Computed values

Within r2SCAN meta-GGA, NbPd4 (I4/m) is found to have a d_NN(Nb–Pd) of 2.75 angstrom.
FrLuO2 (P63/mmc) was studied in HSE06 hybrid DFT, where its theoretical smallest direct band-gap energy E_g,dir equals 4.23 eV, its theoretical E_g (with SOC) equals 3.74 eV and its theoretical direct gap E_g,dir with spin-orbit coupling included equals 4.19 eV.
C10H10ClN3O2S (Cc) was studied in r²SCAN+rVV10, where its hole band mass in a direction inclined at 4° to [100] equals 3.3 m_e, its hole mass 4° off the ab-plane normal equals 9.3 m_e and its hole effective mass along the b axis equals 11 m_e.
ordered PbBr₁.₅Cl₀.₅ (C2/m) was studied in r²SCAN + SOC, where its spin splitting of the valence band equals 0.00 meV, its spin-splitting coefficient α_VB equals 0.00 eV Å, its conduction-band spin splitting Δ_c equals 0.00 meV and its spin-splitting strength α in the conduction band equals 0.00 eV Å.
Within r2SCAN meta-GGA, SnPd₃Mg₂ (P-3m1) (remark: metallic, and in good metals electrons carry most of the heat) is found to have a Wiedemann–Franz estimate of κ_e at T = 300 K of 86 W/m·K, a bulk/shear modulus ratio of 3.01, a P-wave velocity V_P of 4.57 km/s, a transverse elastic wave velocity v_t of 2.19 km/s, an average sound speed v_avg of 2.46 km/s, a Debye characteristic temperature of 289 K and a κ_min of 0.77 W/m·K.
SnZnLaH (P4/nmm) was studied in r2SCAN meta-GGA, where its ΔH_f equals -0.66 eV per atom.
Within r²SCAN+U, NpCrF₆ (R-3) is found to have a CBM effective mass of 2.50 m_e.
MoInZnF₆ (P312) was studied in r²SCAN+U, where its CBM effective mass equals 0.99 m_e.